r²SCAN+rVV10 gives AsGa4Sb3 (space group I-42m) a G-modulus of 37.4 GPa, a Young's modulus E of 93.0 GPa, a Poisson's coefficient ν of 0.24, a density ρ of 5.56 g/cc, an inverse volume compressibility of 59.8 GPa and a universal elastic anisotropy index of 0.43. r2SCAN gives Al4ScV2 (space group I4/mmm) a G-modulus of 88.6 GPa, a Young's modulus E of 209 GPa, a Poisson's coefficient ν of 0.18, a density ρ of 3.73 g/cc, an inverse volume compressibility of 109 GPa and a universal elastic anisotropy index of 0.30. r²SCAN+rVV10 gives As3Ba2Mg2 (space group C2/m) a G-modulus of 31.7 GPa, a Young's modulus E of 77.6 GPa, a Poisson's coefficient ν of 0.22, a density ρ of 4.58 g/cc, an inverse volume compressibility of 46.5 GPa and a universal elastic anisotropy index of 0.12. r²SCAN+rVV10 predicts that C14H14MnN10 (space group P-1) has a G-modulus of 5.0 GPa, a Young's modulus E of 13.6 GPa, a Poisson's coefficient ν of 0.37, a density ρ of 1.65 g/cc, an inverse volume compressibility of 15.9 GPa and a universal elastic anisotropy index of 2.3. r2SCAN gives Ba5BiGa2 (space group I4/mcm) a G-modulus of 13.4 GPa, a Young's modulus E of 33.5 GPa, a Poisson's coefficient ν of 0.25, a density ρ of 5.17 g/cc, an inverse volume compressibility of 22.1 GPa and a universal elastic anisotropy index of 0.48. r²SCAN+U gives MnNa6O4 (space group P6_3mc) a G-modulus of 26.0 GPa, a Young's modulus E of 67.9 GPa, a Poisson's coefficient ν of 0.31, a density ρ of 2.88 g/cc, an inverse volume compressibility of 58.1 GPa and a universal elastic anisotropy index of 0.30. r²SCAN+U gives Mg3Cr3O8 (space group R-3m) a G-modulus of 81.8 GPa, a Young's modulus E of 213 GPa, a Poisson's coefficient ν of 0.30, a density ρ of 4.09 g/cc, an inverse volume compressibility of 178 GPa and a universal elastic anisotropy index of 0.66. r²SCAN+U predicts that Ag2O8P2V (space group P2_1/c) has a G-modulus of 28.1 GPa, a Young's modulus E of 74.7 GPa, a Poisson's coefficient ν of 0.33, a density ρ of 4.64 g/cc, an inverse volume compressibility of 68.5 GPa and a universal elastic anisotropy index of 1.2. r²SCAN+U predicts that F6SrW (space group P-1) has a G-modulus of 17.0 GPa, a Young's modulus E of 43.0 GPa, a Poisson's coefficient ν of 0.27, a density ρ of 5.15 g/cc, an inverse volume compressibility of 20.6 GPa and a universal elastic anisotropy index of 14. r2SCAN gives C2MoSc (space group R-3m) a G-modulus of 184 GPa, a Young's modulus E of 445 GPa, a Poisson's coefficient ν of 0.21, a density ρ of 6.17 g/cc, an inverse volume compressibility of 257 GPa and a universal elastic anisotropy index of 0.15. r2SCAN gives In3Sc2Zn (space group Fmmm) a G-modulus of 45.3 GPa, a Young's modulus E of 113 GPa, a Poisson's coefficient ν of 0.25, a density ρ of 6.51 g/cc, an inverse volume compressibility of 74.5 GPa and a universal elastic anisotropy index of 0.09. r2SCAN gives AgPd5Sc4 (space group P4/mmm) a G-modulus of 27.0 GPa, a Young's modulus E of 75.3 GPa, a Poisson's coefficient ν of 0.39, a density ρ of 7.82 g/cc, an inverse volume compressibility of 113 GPa and a universal elastic anisotropy index of 5.6.